trigonal ordered Sc0.5In0.5N (space group P3m1) | r2SCAN+D3(BJ) (remark: doubtful) | hole conductivity effective mass (directional harmonic mean) 0.590 m0
monoclinic NbMoReS6 (space group Cm), 2D sheet, 1 layer | r2SCAN+D3(BJ) | hole conductivity effective mass (directional harmonic mean) 3.014 m0
Hf2Ge3SiN8 (space group Pm) | AM05 (remark: doubtful) | hole conductivity effective mass (directional harmonic mean) 1.516 m0
2H-PbI2 (space group P-3m1), 2D sheet, 3 layers | PBE+D3(BJ) (remark: doubtful) | hole conductivity effective mass (directional harmonic mean) 6.127 m0
In3Al2BP3Sb3 (space group P31m) | GGA-PBEsol | hole conductivity effective mass (directional harmonic mean) 0.157 m0 | excess enthalpy over a mechanical mixture of P3m1 InAlPSb and P3m1 InBPSb -14.97 meV atom⁻¹
monoclinic K4AgAuAs2 (space group C2/m) | GGA-PBEsol | hole conductivity effective mass (directional harmonic mean) 1.593 m0 | VRH shear modulus G 11.74 GPa | VRH Young's modulus 30.18 GPa | highest zone-center phonon frequency of the computed cell 223.7 1/cm | excess enthalpy over a mechanical mixture of Cmcm K2AgAs and Cmcm K2AuAs -3.020 meV atom⁻¹ | ν_VRH 0.285
monoclinic W3MoS6Se2 (space group Cm) | optB88-vdW | hole conductivity effective mass (directional harmonic mean) 0.667 m0
monoclinic Ga3AlN2P2 (space group Cm) | r²SCAN | hole conductivity effective mass (directional harmonic mean) 0.458 m0
monoclinic Ga2Al3As2P3 (space group Cm) | GGA-PBE | hole conductivity effective mass (directional harmonic mean) 0.355 m0 | highest zone-center phonon frequency of the computed cell 426.2 1/cm
MgZnCd4O6 (space group Cm) | PBE+D3 (remark: doubtful: the cell isn't fully relaxed) | hole conductivity effective mass (directional harmonic mean) 0.211 m0 | excess enthalpy over a mechanical mixture of Cm MgZn5O6 and Cm MgCd5O6 4.519 meV atom⁻¹
monoclinic Mg4Zn3O7 (space group C2/m) | GGA-PBE | hole conductivity effective mass (directional harmonic mean) 1.463 m0
rhombohedral SnAlInGeO6 (space group R3) | LAK | hole conductivity effective mass (directional harmonic mean) 1.585 m0
orthorhombic LiCa2Mg2B3N6 (space group Fmmm) | r²SCAN | hole conductivity effective mass (directional harmonic mean) 0.819 m0 | highest zone-center phonon frequency of the computed cell 1826 1/cm
rhombohedral GeSb2Se4 (space group R3m) | r2SCAN+rVV10 | hole conductivity effective mass (directional harmonic mean) 0.148 m0
Cs2SiCl2F4 (space group I4/mmm) | r²SCAN | hole conductivity effective mass (directional harmonic mean) 2.185 m0
monoclinic In3Ga2P3As2 (space group Cm) | GGA-PBEsol | hole conductivity effective mass (directional harmonic mean) 0.078 m0
SnGe2S2O4 (space group P1) | GGA-PBEsol (remark: doubtful) | hole conductivity effective mass (directional harmonic mean) 2.614 m0
ScYO3 (space group Cm) | GGA-PBEsol (remark: doubtful) | hole conductivity effective mass (directional harmonic mean) 1.327 m0
orthorhombic GaAlSbAs (space group I212121) | PBEsol+D3 | hole conductivity effective mass (directional harmonic mean) 0.096 m0
Sb4S3Te3 (space group Cm) | vdW-DF-C09 | hole conductivity effective mass (directional harmonic mean) 0.235 m0
orthorhombic Hf2ZrTiO8 (space group C222) | GLLB-SC (remark: doubtful) | hole conductivity effective mass (directional harmonic mean) 3.055 m0
Ge2CO2 (space group I-4m2) | PBE+D3(BJ) (remark: doubtful: differences from other cells or methods may come from unequal k-meshes, smearings or other settings) | hole conductivity effective mass (directional harmonic mean) 0.644 m0
monoclinic ordered Ta0.5Nb0.5N (space group Pc) | r²SCAN | hole conductivity effective mass (directional harmonic mean) 0.193 m0 | excess enthalpy over a mechanical mixture of I41md NbN and I41md TaN -2.982 meV atom⁻¹
2H-WTe2, 2D sheet, 2 layers | PBE+SOC | hole conductivity effective mass (directional harmonic mean) 0.313 m0
orthorhombic MgSn2Ge3O6 (space group Pmm2) | rVV10 | hole conductivity effective mass (directional harmonic mean) 0.883 m0 | highest zone-center phonon frequency of the computed cell 627.2 1/cm
monoclinic Ag2P2Te3S3 (space group Cm) | PBE+D3(BJ) (remark: doubtful) | hole conductivity effective mass (directional harmonic mean) 1.190 m0
rhombohedral MoSeTe (space group R3m) | PBE+D3(BJ) | hole conductivity effective mass (directional harmonic mean) 1.042 m0 | VRH shear modulus G 40.06 GPa | VRH Young's modulus 96.71 GPa | second-order elastic constant C11 162.1 GPa | second-order elastic constant C12 37.43 GPa
Zr2TiSi3O12 (space group P2) | GGA-PBE (remark: doubtful) | hole conductivity effective mass (directional harmonic mean) 2.253 m0
rhombohedral ordered In0.8Al0.2P (space group R3m) | LAK | hole conductivity effective mass (directional harmonic mean) 0.278 m0
rhombohedral ordered In0.5Ga0.5Se (space group R3m) | PBE+D3(BJ) | hole conductivity effective mass (directional harmonic mean) 0.120 m0 | VRH shear modulus G 17.51 GPa | VRH Young's modulus 43.71 GPa | second-order elastic constant C11 75.40 GPa | second-order elastic constant C12 21.63 GPa
rhombohedral ScGaF6 (space group R-3) | SCAN (remark: doubtful) | hole conductivity effective mass (directional harmonic mean) 4.870 m0
Sn5GeN8 (space group Pm) | GGA-PBEsol (remark: doubtful: the gap is so narrow that the bands may be inverted) | hole conductivity effective mass (directional harmonic mean) 2.141 m0